First-principles data

formula	space group	case	theory	remark	result
Pb₂Cd₂SnTe₅	R3m, rhombohedral	+0.75% (0001) biaxial strain	PET-OMat-S (machine-learned potential)	-	energy relative to the unstrained cell 0.587 meV/atom; mean in-plane stress, positive in tension 0.384 GPa
Ag3Cu3Sn2	Pmm2	+2% biaxial strain in the (001) plane	PET-OMAD-S (machine-learned potential)	-	energy relative to the unstrained cell 3.426 meV/atom; mean in-plane stress, positive in tension 1.972 GPa
MoSe₂	-	ultrathin sheet, -0.5% in-plane biaxial strain	Stillinger-Weber (force field)	-	energy relative to the unstrained cell 0.677 meV/atom; mean in-plane stress, positive in tension -0.692 N/m
Zn₂SnSiO₆	R3, rhombohedral	-2.4% (0001) biaxial strain	r2SCAN	-	energy relative to the unstrained cell 17.43 meV/atom; mean in-plane stress, positive in tension -11.78 GPa
GeSi₄	R3m, rhombohedral	(0001) plane strained biaxially by +1.5%, remaining dimensions unchanged	Tersoff (force field)	-	energy relative to the unstrained cell 6.488 meV/atom; mean in-plane stress, positive in tension 3.272 GPa
Ge₃Si	P3m1, trigonal	-2.25% (0001) biaxial strain	PET-OMat-S (machine-learned potential)	-	energy relative to the unstrained cell 12.19 meV/atom; mean in-plane stress, positive in tension -3.926 GPa
BaSrZrSnO₆	F4̄3m, cubic	-1% (001) biaxial strain	PET-MAD-S 1.6 (machine-learned potential)	-	energy relative to the unstrained cell 3.284 meV/atom; mean in-plane stress, positive in tension -3.776 GPa
MnP-type NiGe	-	applied [001]–[100] shear of +3%	SevenNet-0 (machine-learned potential)	-	energy relative to the unstrained cell 2.142 meV/atom; shear stress 1.681 GPa
Cu2Cd	P63/mmc	+2% uniaxial strain along [11-20], other dimensions held	PET-OMat-S (machine-learned potential)	-	energy relative to the unstrained cell 2.251 meV/atom; uniaxial stress, positive in tension 2.362 GPa
W2Mo3N5	P-6m2	+0.8% uniaxial strain along [0001]	r²SCAN+rVV10	doubtful: it includes the strain energy of another functional's geometry	energy relative to the unstrained cell 2.473 meV/atom
TeSe₅	P1, triclinic	uniaxial [001] strain of -2%	PBEsol	-	energy relative to the unstrained cell 1.981 meV/atom; uniaxial stress, positive in tension -1.202 GPa
orthorhombic perovskite BaPbO₃	-	uniaxially strained by +1% along [100], zero transverse strain	PET-OMAD-S (machine-learned potential)	-	energy relative to the unstrained cell 0.830 meV/atom; uniaxial stress, positive in tension 1.677 GPa
Ga₆N₅P	Cm, monoclinic	+2% (001) biaxial strain	PET-MAD-S 1.6 (machine-learned potential)	-	energy relative to the unstrained cell 8.659 meV/atom; mean in-plane stress, positive in tension 5.446 GPa
W2Se3Te	P3m1	+1% biaxial strain in the (0001) plane	PET-OMat-S+D3(BJ) (machine-learned potential)	-	energy relative to the unstrained cell 2.667 meV/atom; mean in-plane stress, positive in tension 1.986 GPa
NbTaN2	P-6m2	-0.5% biaxial strain in the (0001) plane	PET-OMAD-S (machine-learned potential)	-	energy relative to the unstrained cell 0.989 meV/atom; mean in-plane stress, positive in tension -3.067 GPa
HfZrNi₂Sn₂	R3m, rhombohedral	+3% (112̄0) biaxial strain	PBE	-	energy relative to the unstrained cell 23.95 meV/atom; mean in-plane stress, positive in tension 6.369 GPa